DFT results

compound	space group	functional	shear modulus [GPa]	Young's modulus [GPa]	Poisson ratio	density [g/cm³]	hydrostatic bulk modulus [GPa]	universal anisotropy index	lab value
PtNi$_{6}$Sc$_{12}$	Im-3	r²SCAN	22.8	63.0	0.38	5.13	88.3	0.00	-
AgGaP2Se6	P-31c	r2SCAN+rVV10	16.7	42.4	0.27	5.03	25.1	3.2	AgGaP2Se6 (β, trigonal): density 5.05 g/cm³ (calculated from lattice parameters, X-ray density)
MgAg4Zn2Ga2	C2/m	r²SCAN	20.3	56.4	0.39	8.11	83.2	1.7	-
Ca2ZrSnN4	P2/m	r²SCAN	112	273	0.22	5.43	162	0.10	-
CsClO$_{2}$	Cmcm	r²SCAN	6.8	17.9	0.33	3.60	16.0	0.66	-
C$_{14}$H$_{14}$CuN$_{4}$O$_{6}$	P-1	r2SCAN+rVV10	7.2	18.8	0.31	1.74	12.1	12	-
Pt$_{2}$FeTi	I4/mmm	r²SCAN	107	277	0.29	14.2	219	0.81	-
Ca3RhC4	C2/m	r²SCAN	31.6	82.8	0.31	3.51	71.1	5.4	-
PtRh$_{2}$Ba$_{8}$	C2/m	r2SCAN+rVV10	5.5	14.3	0.31	4.89	11.9	2.3	-
Pd$_{7}$Rh	Fm-3m	r²SCAN	64.1	173	0.35	11.8	186	0.82	-
GaNiBi$_{2}$O$_{6}$	R3	r2SCAN+U	59.3	154	0.30	8.73	122	0.29	-
AuAgSr$_{2}$As$_{2}$	P-6m2	r2SCAN+rVV10	37.4	93.6	0.25	7.15	58.1	0.39	-
NiY$_{4}$Se$_{2}$S	P2/m	r²SCAN	42.9	108	0.26	5.44	75.3	0.46	-
GaNiPt$_{2}$	P4/mmm	r²SCAN	92.2	243	0.32	15.7	223	0.35	-
Cu$_{2}$SiS$_{3}$	Fdd2	r²SCAN	38.8	102	0.31	3.99	88.2	0.71	Cu2SiS3 (tetragonal): density 3.63 g/cm³ (300 K, low-temperature allotrope)
La6PtZn5	Cmmm	r²SCAN	23.9	62.6	0.31	7.19	55.7	0.19	-
GaV$_{2}$Nb	P4/mmm	r²SCAN	83.5	208	0.25	7.23	138	0.65	-
Ag$_{2}$PO$_{4}$	P-1	r²SCAN	20.8	56.3	0.35	5.45	51.3	3.3	-
LaAgC	C2/m	r²SCAN	20.8	56.6	0.36	6.87	62.5	1.5	-
AuCu$_{2}$Sc$_{3}$	P4/mmm	r²SCAN	44.2	116	0.31	7.15	102	0.31	-
Mg$_{2}$Cu$_{3}$SbO$_{6}$	R-3c	r²SCAN	54.6	144	0.32	5.34	121	2.5	-
Ga$_{4}$Pt$_{2}$Y$_{3}$	C2/m	r²SCAN	51.9	133	0.28	8.61	96.0	0.20	-
Ni$_{4}$MnSi	C2/m	r²SCAN	79.0	209	0.33	8.05	200	1.9	-
KEuP4O12	P21/c	r²SCAN	32.4	81.7	0.26	3.45	54.9	0.82	-